First-principles data

| Formula | Space group | System | Functional | Remark | γ_surf [J m⁻²] |
|---|---|---|---|---|---|
| MoRhP | Pnma | (010) surface, 5.8 Å film | DFT (PBEsol) | - | 2.6 |
| Ta4Nb3(0001) surface | R-3m | 13.2 Å film | DFT-LDA | doubtful: it includes the strain energy of another functional's geometry | 2.9 |
| Sr2NiO3Cl | P4/nmm | (100) surface, 9.5 Å film | DFT-LDA | doubtful: it includes the strain energy of another functional's geometry | 1.1 |
| In3Ga2AsSb4 | Imm2 | (100) surface, 6.7 Å film | DFT (PBEsol) | - | 0.5 |
| Hf2Au3Cu(110) surface | P4mm | 9.8 Å film | r2SCAN+rVV10 | - | 1.5 |
| Mg2Zr2Zn(001) surface | I4/mmm | 10.3 Å film | DFT-LDA | doubtful: it includes the strain energy of another functional's geometry | 0.8 |
| L21 MnCu2In(110) surface | - | 8.6 Å film | DFT (PBEsol) | - | 1.3 |
| Ca2Rh(111) surface | Fm-3m | 3.9 Å film | MS0 | doubtful: it includes the strain energy of another functional's geometry | 0.5 |
| TaCo2In(110) surface | Fm-3m | 8.6 Å film | r2SCAN meta-GGA | - | 2.2 |
| Hf2CuGe(001) surface | P2_1/m | 14.0 Å film | PET-OMat-S (machine-learned potential) | - | 1.9 |
| La2PdAl6(10-10) surface | P-3m1 | 10.5 Å film | HISS | doubtful: it includes the strain energy of another functional's geometry | 1.0 |
| Ti5Mn4Cu(110) surface | P4/mmm | 8.4 Å film | PET-OMat-S (machine-learned potential) | - | 2.1 |
| InAl2As2Sb(100) surface | I-4m2 | 8.5 Å film | DFT-LDA | doubtful: it includes the strain energy of another functional's geometry | 0.7 |
| Pt7Ni4(100) surface | P-1 | 13.6 Å film | SevenNet-0 (machine-learned potential) | - | 1.8 |
| Ti5TaN6(010) surface | C2/m | 13.5 Å film | r2SCAN meta-GGA | - | 2.8 |
| Fe2CoNi3 | P-3m1 | (11-20) surface, 3.7 Å film | DFT (PBEsol) | - | 2.7 |
| SrGa6(101) surface | P4/nbm | 11.9 Å film | vdW-DF-C09 | doubtful: it includes the strain energy of another functional's geometry | 0.9 |
| B2 VRu(110) surface | - | 12.6 Å film | WC | doubtful: it includes the strain energy of another functional's geometry | 2.6 |
| caesium auride oxide(10-10) surface | P6_3/mmc | 13.4 Å film | DFT (PBEsol) | - | 0.1 |
| TiNi2Al5(100) surface | I4/mmm | 9.8 Å film | HSE12s | doubtful: it includes the strain energy of another functional's geometry | 1.9 |
| UPb2TeO8(001) surface | P2_1/c | 11.9 Å film | LDA+U | - | 0.8 |
| Pd8AuIn2(001) surface | Immm | 12.0 Å film | r2SCAN meta-GGA | - | 1.5 |
| ScIn2AlN4(11-20) surface | R3m | 7.9 Å film | r2SCAN meta-GGA | - | 2.1 |
| Ti2Pd2In(100) surface | P4/mbm | 11.0 Å film | r2SCAN+SOC | - | 1.9 |
| SmSeO3Cl(010) surface | Pnma | 3.6 Å film | MACE-MPA-0+D3(BJ) (machine-learned potential) | - | 0.6 |
| LiCl2(100) surface | P-1 | 10.5 Å film | r2SCAN meta-GGA | - | 0.1 |
| MoRu4Co | P-6m2 | (11-20) surface, 8.1 Å film | r2SCAN+rVV10 | doubtful: it includes the strain energy of another functional's geometry | 3.3 |
| Cs4RuO4(100) surface | I4/m | 8.5 Å film | r2SCAN+D3(BJ) | not the ground state; doubtful: it includes the strain energy of another functional's geometry | 0.5 |
| TiCrN | P4/nmm | (100) surface, 5.9 Å film | r2SCAN meta-GGA | doubtful: it includes the strain energy of another functional's geometry | 2.9 |
| ScAu2Si(110) surface | Cmcm | 11.1 Å film | HSE06 hybrid DFT | doubtful: it includes the strain energy of another functional's geometry | 1.5 |
| MoCo5 | P-62m | (10-10) surface, 7.5 Å film | EAM (force field) | - | 2.1 |
| RbNaMgO2(001) surface | C2/c | 6.9 Å film | HSE06 hybrid DFT | - | 0.7 |